Calculated properties

compound	symmetry	case	theory	result	expt.
rhombohedral AgCNO	R3m, #160	fixed NaNCO cell	G0W0+BSE	binding energy of the lowest direct exciton 0.675 eV; refractive index at 589 nm with excitons 1.838	-
BaTiO3	Amm2	+1.5% shear strain between [010] and [100]	HSE06+BSE	binding energy of the lowest direct exciton 0.453 eV; energy of the lowest bright exciton 3.906 eV; refractive index at 589 nm with excitons 2.378	unstrained BaTiO3 (orthorhombic, Amm2): refractive index = 2.395 (at 589 nm, least principal value)
InTlF6	R-3	on the lattice of InRhF6	HSE06+BSE	binding energy of the lowest direct exciton 1.024 eV; refractive index at 589 nm with excitons 1.683	-
α-CF4	C2/c	at 1.5 GPa	HSE06+BSE	binding energy of the lowest direct exciton 3.386 eV; energy of the lowest bright exciton 9.837 eV; refractive index at 589 nm with excitons 1.372	-
rhombohedral Ag2Cl6NaSc	R3, #146	3 GPa	HSE06+BSE	binding energy of the lowest direct exciton 1.162 eV; energy of the lowest bright exciton 3.439 eV; refractive index at 589 nm with excitons 2.005	-
trigonal F2O6Sb2Ti	P-3m1, #164	-	G0W0+BSE	binding energy of the lowest direct exciton 0.593 eV; refractive index at 589 nm with excitons 2.176	-
hexagonal BiF3	P63/mmc, #194	7.5 GPa	HSE06+BSE	binding energy of the lowest direct exciton 0.787 eV; energy of the lowest bright exciton 6.221 eV; onset of strong absorption (10 per μm) 5.994 eV; reflectance at 589 nm 12.33 %; refractive index at 589 nm 2.082	BiF3 (phase not stated) at ambient pressure: refractive index = 1.74 (at 589 nm)
hexagonal Xe	P63/mmc, #194	-	HSE06+BSE	binding energy of the lowest direct exciton 1.522 eV; energy of the lowest bright exciton 5.861 eV; refractive index at 589 nm with excitons 1.587	Xe (fcc, Fm-3m): exciton binding energy = 1.02 eV (Wannier series Rydberg, fitted for n >= 2); Xe (solid, Fm-3m): refractive index = 1.443 (at 546.1 nm, solid at the triple point)
cubic FLi3O4S	P-43m, #215	-	HSE06+BSE	binding energy of the lowest direct exciton 2.149 eV; energy of the lowest bright exciton 7.589 eV; refractive index at 589 nm with excitons 1.593	-
Sr2AlNbO6	Fm-3m	+2.25% biaxial strain in the (111) plane	HSE06+BSE	binding energy of the lowest direct exciton 0.679 eV; refractive index at 589 nm with excitons 2.191	-
orthorhombic CaO3Zr	Amm2, #38	fixed PbZrO3 cell	HSE06+BSE	binding energy of the lowest direct exciton 0.728 eV; energy of the lowest bright exciton 4.947 eV; onset of strong absorption (10 per μm) 4.878 eV; reflectance at 589 nm 12.56 %; refractive index at 589 nm 2.098	unstrained CaO3Zr (orthorhombic perovskite, Pnma): refractive index = 2.05 (at 589 nm, least principal value)
pyrochlore Ge2O7Sc2	-	fixed Sc2Ti2O7 cell	HSE06+BSE	binding energy of the lowest direct exciton 0.810 eV; energy of the lowest bright exciton 4.617 eV; refractive index at 589 nm with excitons 2.107	unstrained Ge2O7Sc2 (C2/m): refractive index = 1.847
rhombohedral COS	R3m, #160	-1% equibiaxial strain in (10-10)	HSE06+BSE	binding energy of the lowest direct exciton 4.113 eV; energy of the lowest bright exciton 4.914 eV	-
fcc Ar	Fm-3m, #225	+1.6% equibiaxial strain in (111)	HSE06+BSE	binding energy of the lowest direct exciton 2.505 eV; energy of the lowest bright exciton 7.652 eV; refractive index at 589 nm with excitons 1.389	unstrained Ar (solid, Fm-3m): exciton binding energy = 2.08 eV (20 K, n = 1 exciton, including central cell correction, vacuum ultraviolet reflectance), refractive index = 1.29 (20 K)
rhombohedral ordered In0.5Ga0.5F3	R-3, #148	-	G0W0+BSE	binding energy of the lowest direct exciton 1.209 eV; energy of the lowest bright exciton 7.452 eV; refractive index at 589 nm with excitons 1.504	-
monoclinic C2H8N2	P21/c, #14	-	HSE06+BSE	binding energy of the lowest direct exciton 1.017 eV; energy of the lowest bright exciton 4.782 eV; refractive index at 589 nm with excitons 1.714	-
tetragonal ClH	I4mm, #107	1.5 GPa	HSE06+BSE	binding energy of the lowest direct exciton 1.347 eV; energy of the lowest bright exciton 5.380 eV; refractive index at 589 nm with excitons 1.772	-
hexagonal HfS2	P63/mmc, #194	-	HSE06+BSE	binding energy of the lowest direct exciton 0.335 eV	-
SbGaCl6	R-3	-	HSE06+BSE	binding energy of the lowest direct exciton 0.456 eV; energy of the lowest bright exciton 2.713 eV; refractive index at 589 nm with excitons 2.539	-
tetragonal CS2	P42/mnm, #136	4 GPa	G0W0+BSE	binding energy of the lowest direct exciton 1.094 eV; energy of the lowest bright exciton 3.367 eV; refractive index at 589 nm with excitons 2.243	-
2H-CuO2Y	P63/mmc, #194	+2.4% equibiaxial strain in (10-10)	G0W0+BSE	binding energy of the lowest direct exciton 1.059 eV; refractive index at 589 nm with excitons 2.222	-
triclinic C5H6N2O5	P-1, #2	-	G0W0+BSE	binding energy of the lowest direct exciton 2.071 eV; energy of the lowest bright exciton 4.115 eV; refractive index at 589 nm with excitons 1.697	-
trigonal CsF3K2	P-3m1, #164	-	G0W0+BSE	binding energy of the lowest direct exciton 1.512 eV; energy of the lowest bright exciton 7.812 eV; refractive index at 589 nm with excitons 1.490	-
tetragonal BaO4W	-	+1% equibiaxial strain in (100)	HSE06+BSE	binding energy of the lowest direct exciton 2.087 eV; energy of the lowest bright exciton 4.635 eV; refractive index at 589 nm with excitons 1.913	unstrained BaO4W (tetragonal, I41/a): refractive index = 1.84 (at 1064 nm)